DFT results

According to HSE06 on r²SCAN geometries, an O atom (bonded to 1 In, 1 Ga and 1 Zn; 3.28 Å from the defect) at interstitial H (charge -1; as H on metal; nearest metals In at 1.8 Å, Ga at 1.9 Å, Ga at 2.5 Å, Ga at 2.8 Å and In at 3.8 Å) in amorphous InGaZnO4 (cooled at 3 K/ps) (remark: such values missed their lab check; a learned potential made the glass; usually not the lowest form at this charge; includes a lasting rearrangement of the glass) has a nuclear quadrupole coupling constant C_Q of ¹⁷O of 4.98 MHz.